Calculated properties

| formula | symmetry | system | functional | remark | surface energy [J/m2] |
|---|---|---|---|---|---|
| Zr2CoCuSn2 | P3m1 | (10-12) surface | r²SCAN | - | 1.6 |
| CaLa2S4(100) slab | #122 | - | r2SCAN+rVV10 | - | 0.8 |
| CaGa4Ni(112) slab | #63 | no spin | r²SCAN | - | 1.0 |
| Hf6NZr3(061) slab | #36 | - | r2SCAN+rVV10 | - | 2.2 |
| La7CrTi8Sb8O48 | P312 | (10-10) surface | r²SCAN | may be polar | 1.3 |
| Ag3CsTe2(001) slab | #12 | - | r2SCAN+rVV10 | - | 0.3 |
| Ti4GeSi3 | P21/m | (012) surface | r²SCAN | - | 1.7 |
| Ag2BeGeSe4(102) slab | #121 | - | r2SCAN+rVV10 | - | 0.5 |
| Cs3AgSe2 | R-3c | (01-12) surface | r2SCAN+rVV10 | perhaps lowered by a distortion | 0.3 |
| AgO2Y(10-10) slab | #194 | - | r²SCAN | - | 0.8 |
| Co3Ir(221) slab | #221 | - | r²SCAN | - | 2.5 |
| SnC6P2H18Cl4 | P21/c | (101) surface | r2SCAN+rVV10 | - | 0.1 |
| C2K2(111) slab | #142 | - | r²SCAN | - | 0.3 |
| Au5Cu9(51-2) slab | #12 | - | r²SCAN | - | 1.2 |
| La2SnTe(100) slab | #141 | - | r2SCAN+rVV10 | - | 0.7 |
| As3BaSr(301) slab | #52 | - | r2SCAN+rVV10 | perhaps lowered by a distortion | 0.5 |
| Ra3In2(PO4)4 | P21/c | (102) surface | r²SCAN | - | 0.8 |
| Ba7O32PdW8(1-20) slab | #1 | - | r²SCAN | - | 0.5 |
| alpha-Cs2MoO4(001) slab | #62 | - | r²SCAN | - | 0.2 |
| GaNd2Te(10-14) slab | #166 | - | r²SCAN | - | 0.7 |
| Ni2InO4 | Fd-3m | (311) surface | r²SCAN | - | 1.2 |
| Bi8Ga15P8Ti(10-1) slab | #5 | - | r2SCAN+rVV10 | - | 0.9 |
| La2Be2GeO7 | P-421m | (111) surface | r²SCAN | may be polar | 1.3 |
| B16Nb15Si(111) slab | #35 | - | r²SCAN | - | 3.1 |